Simulation summary

* MnFe7N2 in I4/mmm: PBEsol (remark: doubtful) B0 188 GPa
* Hf2Mo in Cmcm, -1% uniaxial strain along [010]: LAK calculated band gap 0.00 eV
* Co8RhPt in P4/m: optB88-vdW electronic density of states near the Fermi level (within about 0.4 eV) 1.293 states/eV per atom, spin polarisation near the Fermi level -51.48 %, maximum site-projected spin moment 1.705 Bohr magnetons
* NaGeSb in P3m1: PBEsol formation energy per atom -0.16 eV per atom
* LaAg4 in I4/mmm: HSEsol atomic volume 21.4 Å3/atom
* HfSnGe2O8 in I-4: PET-MAD-S 1.6 (machine-learned potential) lowest Γ-point phonon frequency excluding acoustic modes (imaginary reported as negative) 125.1 cm-1, average κL at 300 K 6.072 W/m-K, lattice thermal conductivity perpendicular to the c axis at 300 K 7.318 W/m-K, c-axis lattice thermal conductivity at 300 K 3.581 W/m-K, direction-averaged lattice contribution to the thermal conductivity at 300 K with every element isotopically pure 6.136 W/m-K
* Mg6Ga3Si2Ge in C2, biaxially strained by -2.4% in the (001) plane: PET-OMAD-S (machine-learned potential) atomic volume 18.6 Å3/atom
* LuInV2O8 in I-4: PBEsol+U enthalpy of mixing ΔH_mix from the I41/a end members LuVO4 and InVO4 1.190 meV atom⁻¹
* ordered Mg0.5Cd0.5Te in P-4m2, biaxially strained by -1.5% in the (001) plane: PET-MAD-S 1.6 (machine-learned potential) atomic volume 34.1 Å3/atom
* Sr2AuP in Fm-3m: SOGGA elastic stiffness coefficient c44 26.39 GPa, Poisson's ratio νH in the Hill approximation 0.244, longitudinal sound velocity vl (polycrystalline) 3.777 km s⁻¹, transverse wave speed cT in a polycrystalline solid 2.197 km s⁻¹, Debye temperature (elastic) 247.5 K
* Ba4TeSeH4 in Cmmm: r2SCAN formation energy per atom -1.25 eV per atom
* In2AlGaS4 in I-42m: HSE06 atomic volume 23.0 Å3/atom